We ran rev-vdW-DF2 on the reaction RhF2* + H* → RhF* + HF* on Rh(111) (remark: this method missed its lab check; the saddle is only one stage's, and another may be higher; DFT didn't follow the whole path) and found that its E$_{act}$ vs. separately adsorbed reactants is 0.90 eV.

When *CH$_{3}$NC(CH$_{3}$)NCH$_{2}$ + *O → *CH$_{3}$NC(CH$_{3}$)NCH + *OH on Co(0001) is calculated with RPBE//rev-vdW-DF2, the E$_{act}$ vs. separately adsorbed reactants is 1.01 eV.

When *CH$_{3}$C(CH$_{2}$)N + *O → *CH$_{3}$C(CH)N + *OH on Mo(321) is calculated with r2SCAN+rVV10//rev-vdW-DF2 (remark: the same calculation in rev-vdW-DF2 missed its lab check), the E$_{act}$ vs. separately adsorbed reactants is 1.26 eV.

When the reaction RhF6* + Si* → RhF5* + SiF* on Si-terminated MnP-type RhSi(011) (axes b < a < c) is calculated with optB88-vdW//rev-vdW-DF2 (remark: the same calculation in rev-vdW-DF2 missed its lab check; the path may rise further; a lower minimum lies just before the saddle; only an estimate, as no saddle converged), the E$_{act}$ vs. separately adsorbed reactants is 0.01 eV.

When cyclo[CH(O)CHCHCHCHCH](ads) + O(ads) → cyclo[CCH(O)CHCHCHCH](ads) + OH(ads) on Ru(10$\bar{1}$1) is calculated with optB88-vdW//rev-vdW-DF2 (remark: the same calculation in rev-vdW-DF2 missed its lab check), the E$_{act}$ vs. separately adsorbed reactants is 1.64 eV.

When cyclo[C(CCH)CCHCHCH](ads) + O(ads) → cyclo[C(CCH)CCCHCH](ads) + OH(ads) on Ir(211) is calculated with optB88-vdW//rev-vdW-DF2 (remark: the same calculation in rev-vdW-DF2 missed its lab check; the barrier may be too low, as DFT didn't follow the whole path), the E$_{act}$ vs. separately adsorbed reactants is 1.99 eV.

When the reaction RhF$_{5}$* + AlH$_{3}$F* → RhHF$_{5}$* + AlH$_{2}$F* on the Al/Rh-terminated RhAl(110) surface is calculated with r2SCAN+rVV10//rev-vdW-DF2 (remark: the same calculation in rev-vdW-DF2 missed its lab check; only an estimate, as no saddle converged; further bonds break past the saddle; the top lies below the separated reactants or products), the E$_{act}$ vs. separately adsorbed reactants is 1.57 eV.

When the reaction Ni(tmeda)Cl2* + H* → Ni(tmeda)Cl* + HCl* on Si-terminated NiSi2(111) (tmeda: tetramethylethylenediamine) is calculated with RPBE//rev-vdW-DF2 (remark: a lower path, on which other bonds change too, may exist; only an estimate, as no saddle converged; further bonds break past the saddle), the E$_{act}$ vs. separately adsorbed reactants is 0.97 eV.